{"compound": "rhombohedral Sn₃Ge₂SiN₈", "space_group": "#160", "system": "under 1.5 GPa", "method": "r2SCAN", "remark": "without LO-TO splitting", "highest optical phonon frequency at Γ [cm⁻¹]": 812}
{"compound": "rhombohedral MgSc₂Se", "space_group": "#166", "method": "PBEsol", "remark": "without LO-TO splitting", "highest optical phonon frequency at Γ [cm⁻¹]": 278}
{"compound": "cubic Ag₃VTe₄", "space_group": "#215", "method": "r2SCAN", "remark": "without LO-TO splitting", "highest optical phonon frequency at Γ [cm⁻¹]": 261}
{"compound": "Fe2TaGe", "space_group": "Fm-3m", "method": "SevenNet-0 (machine-learned potential)", "remark": "without LO-TO splitting", "highest optical phonon frequency at Γ [cm⁻¹]": 156}